## zinc-blende GaAs (F-43m), As on Ga's site next to interstitial H, charge 0, spin 1/2, about C3v symmetry, nucleus: As with 3 Ga at 2.45 to 2.46 Å and 1 As at 2.52 Å, with the most spin, mean of 3 alike
DD-PBE0 on HSE06 geometries results
remark: this charge is never the stable one
arsenic-75 quadrupolar coupling constant C_Q: 94.2 MHz
site spin magnetisation (Voronoi-cell integration): 0.168 electrons

## α-cristobalite SiO2(101) with 4.9 single silanols per nm², band of the Si-O stretch of O bonded to B and Si (mixed with the bend of OH bonded to Si; motion of the slab's own bonds; one mode per cell) at the reacting site after the step O-H* + BCl3 → O-BCl2* + HCl, 1.6 nm² cell
r2SCAN+rVV10 results
remark: the product may have lower forms
average interatomic distance in the bonds that stretch: 1.639 Å
longitudinal Cartesian force constant between the bonded atoms: 21.4 eV/Å²
assigned motion's contribution to the vibrational band: 29 %

## monoclinic HfO2 (P21/c), Ba on Hf's site next to a vacancy of O, on the O site with 3 Hf neighbours at a mean 2.08 Å, net spin 1 μB at charge -1 and 0 μB at charge -2
HISS results
remark: such values missed their lab check
vertical optical ionization energy, electron to the conduction band, initial charge state -2: 1.75 eV

## hydroxyl-covered monoclinic ZrO2(-111) with a bridging OH density of 4.5 × 10¹⁴ cm⁻², C atom (bonded to H, N and C) of intact adsorbed pyrrole, coverage = 0.75/nm2
r2SCAN+rVV10 results
C–H bond length: 1.08 Å
C–N bond length: 1.36 Å
r(C-C): 1.38 Å
vertical distance above the highest heavy atom of the adsorbate-free surface: 2.1 Å